amorphous In-Ga-Zn oxide (In:Ga:Zn = 2:1:3), O atom (bonded to 1 In, 1 Ga and 2 Zn; 3.55 Å from the defect) at an O vacancy (charge 0; the missing O was bonded to 1 In and 3 Zn; nearest metals In at 1.4 Å, Zn at 1.9 Å, Zn at 2.0 Å, Zn at 2.2 Å and Zn at 3.2 Å) | r2SCAN (remark: not checked against measurements; a learned potential made the glass; with the core hole its sign may differ) | initial-state O 1s binding-energy shift (relative to its element's mean in the defect-free film): -0.70 eV | initial-state O 1s binding-energy shift (relative to the same atom without the defect): -0.02 eV
4H-SiC in P63mc, B on Si's site next to vanadium (V, which isn't a vacancy) on Si's site, in its lowest form at each charge | DD-r2SCAN (remark: not checked against measurements) | transition level above valence band (0/-1): 1.68 eV | pressure coefficient of the transition level's height above the valence band (0/-1): 13 meV/GPa | pressure coefficient of the transition level's depth below the conduction band (0/-1): -10 meV/GPa
polar orthorhombic (Pca21) HfO2 with La on 6.25% of the cation sites and compensating vacancies on 1.56% of the O sites, (001) film at +1% biaxial strain, one quasi-random Hf30La2O63 cell, uniform polarization reversal with oxygen crossing the cation planes, through Pbcm | LDA (remark: not checked against measurements) | switching barrier: 151.8 meV per formula unit | energy of the reversed state relative to the start, with the dopants left in place: 5.3 meV per formula unit | spontaneous polarization (half the charge switched along c): 66.7 μC/cm²
(1̄11) facet of monoclinic HfO₂ hydroxylated to 2.3 terminal and 2.3 bridging OH sites per nm², band of the antisymmetric deformation of CH3 bonded to Al (2 modes per cell) at the reacting site after the step O-H* + AlMe3 → O-AlMe2* + CH4, 1.3 nm² supercell | PBEsol (remark: such values missed their lab check in r2SCAN+rVV10; the product may have lower forms) | harmonic wavenumber (intensity-weighted mean): 1378 cm-1
C on Si's site near the interface of SiO2 on 4H-SiC(11-20), 0.6 Å into the amorphous SiO2 from interface 2, at a site bonded to 1 C + 3 O | HSE06 (remark: one site in one model; involves a charge that breaks a bond of the interface's own; its depth differs with its charge; this method missed its lab check; includes rebonding) | vertical level above valence band of 4H-SiC (charge -1 to -2): 3.39 eV | relaxation energy after the vertical transition (charge -1 to -2): 0.58 eV | vertical level above valence band of 4H-SiC (charge -2 to -1): 2.09 eV | relaxation energy after the vertical transition (charge -2 to -1): 0.72 eV | mass-weighted displacement ΔQ between the charge states (-1/-2): 11.1 amu^½ Å
nitrogen-doped polar orthorhombic Hf₀.₅Zr₀.₅O₂ (space group Pca2_1), N on 3.12% of anion sites, compensating V_O on 1.56% of O sites, uniform switching with polar-spacer interchange, (111) film, ε_biax = 0%, one quasirandom Hf₁₆Zr₁₆O₆₁N₂ cell | r2SCAN+rVV10 | mean travel of the anions relative to the cations: 0.550 Å | effective charge of an anion over its travel: -1.99 e
amorphous SiO₂ with a surface OH density of 4.1 nm⁻², etch step (*O)Si(OH)3 + H2O(g) + H2O(g) → *OH + H2O(g) + Si(OH)4(g) (H2O breaking the last Si-O back bond, with a second H2O as the proton's relay; once the site has reacted with 2 H2O), at the Si atom initially coordinated to four O atoms at 1.62, 1.63, 1.63 and 1.63 Å, breaking the 1.63 Å bond, 1.45 nm² supercell | r2SCAN+rVV10 (remark: one patch of a glass that a learned potential made; one site of one small amorphous model; the surface is metastable, as it has a lower form) | calculated gap of the thin slab with its surface states (before the step): 6.25 eV | calculated gap of the thin slab with its surface states (after the step, with any gaseous product gone): 6.25 eV
amorphous InZnO_x (In/Zn = 5/1), In atom (bonded to 5 O and 1 H; to 6 O without the defect; 2.40 Å from the defect) at interstitial H (charge -1; as H on metal; nearest metals In at 1.8 Å, In at 2.3 Å, In at 2.4 Å, In at 3.6 Å and In at 3.7 Å) | HSE06 on r2SCAN geometries (remark: such values missed their lab check, which had only other elements; a learned potential made the glass; usually not the lowest form at this charge; includes a lasting rearrangement of the glass) | quadrupole coupling C_Q of ¹¹⁵In: -329 MHz
Fd-3m Si_(1−x)In_x with x = 0.781% (3.9×10²⁰ substitutional In atoms per cm³), neutral dopants on a regular lattice, r2SCAN cell of the dopant-free crystal, SOC off | LAK on r2SCAN geometries (remark: the same calculation in HSE06 missed its lab check) | calculated change in the band gap on doping (between the host-like band edges): -0.139 eV
alpha-Al2O3 in R-3c, Ca on Al's site next to Zr on Al's site, charge -1, spin 1/2, about C3 symmetry | PBEsol on HSE06 geometries | net spin on all the Al atoms: 0.03 electrons | net spin on all the Ca atoms: 0.07 electrons | net spin on all the O atoms: 0.29 electrons | net spin on all the Zr atoms: 0.61 electrons
(2×1) oxygen-covered W(110) surface at half-monolayer coverage in threefold sites, reaction H2O → OH* + H* (dissociative adsorption), surface cell area 1.13 nm² | rev-vdW-DF2//r2SCAN+rVV10 (remark: not checked against measurements) | adsorption energy before reaction (negative if bound): -0.62 eV | reaction energy (from the separated reactants to the product): -0.41 eV | reaction energy (from the separated reactants to the product, at the best site found): -1.58 eV
InAl₃As₄ (indium aluminum arsenide) in P4̄3m, Au atom occupying an Al lattice site, ordered alloy | HSE06 (remark: spin-orbit coupling matters here, and is left out; less sure for a partly filled d or f shell) | transition level above valence band (-1/-2): 1.15 eV | transition level below conduction band (-1/-2): 1.00 eV
gaseous Zn(OMe), name: methoxozinc | G0W0@ωB97X-D3(BJ)//ωB97X-D3(BJ) (remark: not checked against measurements) | binding energy of occupied level 1 (counted from the highest, with levels of like energy grouped): 8.5 eV | binding energy of occupied level 2 (counted from the highest, with levels of like energy grouped): 9.8 eV | binding energy of occupied level 3 (counted from the highest, with levels of like energy grouped): 10.0 eV | binding energy of occupied level 4 (counted from the highest, with levels of like energy grouped): 10.6 eV | binding energy of occupied level 5 (counted from the highest, with levels of like energy grouped): 14.0 eV | binding energy of occupied level 6 (counted from the highest, with levels of like energy grouped): 14.9 eV
bare rutile TiO2(110), reaction SiH3(NiPr2) → SiH3* + NiPr2* (dissociative adsorption), 1.15 nm² cell | transition-state theory on rev-vdW-DF2//r2SCAN+rVV10 (remark: r2SCAN+rVV10 missed its lab check on barriers; sensitive to the slab's thickness) | log10 of the rate constant of crossing the barrier in s⁻¹ (from the adsorbed state, 100 °C): -0.8 | log10 of the rate constant of crossing the barrier in s⁻¹ (from the adsorbed state, 200 °C): 2.0 | log10 of the rate constant of crossing the barrier in s⁻¹ (from the adsorbed state, 300 °C): 3.9 | log10 of the rate constant of crossing the barrier in s⁻¹ (from the adsorbed state, 400 °C): 5.2
reaction Al(N(CH3)3)* → Al* + N(CH3)3* on Al-terminated D023-ZrAl3(110) | optB88-vdW//rev-vdW-DF2 (remark: this method puts whole depositions too far uphill) | reaction energy (each species adsorbed separately): -0.35 eV
wurtzite BeO in P63mc, Ar migration by the interstitial mechanism, path: the lowest for long-range travel, charge 0 | r2SCAN (remark: not checked against measurements) | migration barrier: 1.25 eV
CHCHCHCHCHCHO adsorbed on the Rh(100) surface | r2SCAN+rVV10//rev-vdW-DF2 (remark: the same calculation in rev-vdW-DF2 missed its lab check) | formation energy (against CH4(g), H2O(g) and H2(g)): 4.98 eV
Hf-doped layered hexagonal Al₀.₇₅Sc₀.₂₅N with charge-compensating cation vacancies (Hf on 6.25%, vacancies on 2.08% of cation sites), layers held flat, lattice-matched in plane to wurtzite (0001), biaxially strained by +1%, one SQS supercell (Al₃₂Sc₁₂Hf₃N₄₈) | r2SCAN (remark: not checked against measurements) | lattice constant a: 3.309 Å | lattice constant c: 4.463 Å
grain boundary diffusion of Zr along the Σ5 (210)[001] symmetric tilt grain boundary in fcc Al | RPBE (remark: the same calculation in r2SCAN missed its lab check; may depend on the cell's width) | activation energy in the easiest direction minus the bulk's: -0.50 eV | activation energy in the easiest direction minus the bulk's, plus the segregation energy: -0.83 eV
individual Ni atom on an uncovered TaC(100) substrate | transition-state theory on rev-vdW-DF2 with r2SCAN+rVV10's prefactor (remark: the same calculation in r2SCAN+rVV10 missed its lab check on barriers) | rate per path of hopping in the easiest direction (25 °C): 1.5e+07 s⁻¹ | rate per path of hopping in the easiest direction (100 °C): 1.4e+08 s⁻¹ | rate per path of hopping in the easiest direction (250 °C): 1.9e+09 s⁻¹ | rate per path of hopping in the easiest direction (400 °C): 8.1e+09 s⁻¹
silicon (Si), Pt substitutional adjacent to an In substitutional, total magnetic moment 1 μB for q = 0 and 0 μB for q = -1 | DD-r2SCAN (remark: such values missed their lab check) | relaxation energy (charge 0, from the geometry of charge -1): 0.15 eV | Huang Rhys factor (charge 0, from the geometry of charge -1): 11 | effective phonon energy (charge 0, along the 0/-1 configuration coordinate): 13 meV | relaxation energy (charge -1, from the geometry of charge 0): 0.17 eV | Huang Rhys factor (charge -1, from the geometry of charge 0): 12 | effective phonon energy (charge -1, along the 0/-1 configuration coordinate): 13 meV
amorphous InGaO_x (In/Ga = 1/5), O atom (bonded to 1 In and 2 Ga; 3.75 Å from the defect) at an O vacancy holding one H (charge +1; as H on metal; the missing O was bonded to 1 In and 2 Ga; nearest metals Ga at 1.6 Å, Ga at 2.0 Å, In at 2.5 Å, Ga at 3.3 Å and Ga at 3.6 Å) | r2SCAN (remark: such values missed their lab check; a learned potential made the glass) | quadrupole coupling C_Q of ¹⁷O: 5.67 MHz | field-gradient asymmetry η: 0.28
P replacing In near the interface of Al₂O₃ on In-terminated InP(001), 0.4 Å into the InP from interface 1, the upper cation-terminated (001) face of InP against Al2O3, at a site bonded to 3 O + 2 P, Fermi level at the VBM of InP, against black P and tetragonal In | HISS (remark: one site in one model; includes a wider rearrangement of the stack; a hybrid's energy for a metal is a doubtful reference; not checked against measurements) | formation energy (charge +2): -0.80 eV
HZO (HfZrO₄) in Pc, Al atom occupying a Hf lattice site, total magnetic moment 2 μB for q = +1 and 1 μB for q = 0 | DD-r2SCAN (remark: the same atoms are lower as another defect; from an extrapolated curve; such values missed their lab check) | relaxation energy (charge +1, from the geometry of charge 0): 1.16 eV | Huang Rhys factor (charge +1, from the geometry of charge 0): 38
gaseous WO2(NEt2)2, name: bis(diethylamido)dioxotungsten | binary-encounter-Bethe (BEB) theory on Hartree-Fock orbitals with an ωB97M-V threshold (remark: not checked against measurements) | peak total electron-impact ionization cross section: 30.6 Å² | electron energy at the peak of the ionization cross section: 82 eV
bond-breaking step H₂O₂* → OOH* + H* on chlorine-precovered molybdenum (110), 8.9 Cl nm⁻², 1.12 nm² surface supercell | r2SCAN+rVV10//rev-vdW-DF2 (remark: the same calculation in rev-vdW-DF2 missed its lab check on clean surfaces' barriers; only an estimate, as no saddle converged; a reactant or product has no intact minimum; the clean surface's value is doubtful) | energy of the transition state less that on the clean surface, both relative to the gas: 1.54 eV
CH₄ adsorbed on a β-Si₃N₄(101̄0) surface terminated with 4.5 NH₂ nm⁻² and 4.5 NH nm⁻², associative (non-dissociative) adsorption at 0.76 nm⁻² | r2SCAN+rVV10 (remark: not checked against measurements) | adsorption energy (negative if bound): -0.20 eV
monoclinic ZrO2 in P21/c, C on O's site next to Ge on Zr's site, in its lowest form at each charge | HSE06 (remark: not checked against measurements) | lowest principal value of the elastic dipole (positive if it expands the crystal) (charge -2, Fermi level at the valence band top): -5.3 eV | middle principal value of the elastic dipole (positive if it expands the crystal) (charge -2, Fermi level at the valence band top): 5.5 eV | highest principal value of the elastic dipole (positive if it expands the crystal) (charge -2, Fermi level at the valence band top): 17.3 eV
amorphous In-Zn oxide (In:Zn = 1:5), O atom (bonded to 1 In and 3 Zn; 3.95 Å from the defect) at an O vacancy holding two H (charge +2; as one H on metal and a hydroxyl; the missing O was bonded to 4 Zn; nearest metals Zn at 1.9 Å, Zn at 2.0 Å, Zn at 2.2 Å, Zn at 2.4 Å and Zn at 2.7 Å) | HSE06 on r2SCAN geometries (remark: such values missed their lab check; a learned potential made the glass) | quadrupole coupling C_Q of ¹⁷O: 2.47 MHz
the reaction Al(N(CH3)2)3* → Al(N(CH3)2)2* + N(CH3)2* on Al-terminated RuAl(100) precovered with 3.1 N(CH3)2 per nm², 1.61 nm² cell | harmonic transition-state theory on RPBE//rev-vdW-DF2 (remark: the layer rearranges into a higher form than its reference, and a lower one may exist; the search may have missed a lower arrangement of the layer; any barrier to entering the layer is left out; may be too fast, as any rise to the separated fragments isn't counted) | log10 of the reaction probability per collision from the gas (300 °C, if the layer doesn't block it): -22.5
zircon-type ZrSiO₄, P atom occupying a Si lattice site adjacent to an Al atom occupying a Si lattice site, charge +1, spin 1/2, about Cs symmetry, nucleus: Si with 4 O at 1.62 to 1.63 Å, 3.54 Å from the atom with the most spin, mean of 2 alike | DD-PBE0 on HSE06 geometries (remark: the isotropic part lacks core polarization) | isotropic ²⁹Si hyperfine coupling a: 1.17 MHz | axial ²⁹Si hyperfine coupling b (A∥ = a + 2b): -0.32 MHz
nickel disilicide (NiSi₂) in Fm3̄m, interstitial Al | r2SCAN (remark: not checked against measurements; it pushes an atom of Si off its site) | solution energy (against bulk Al): 3.67 eV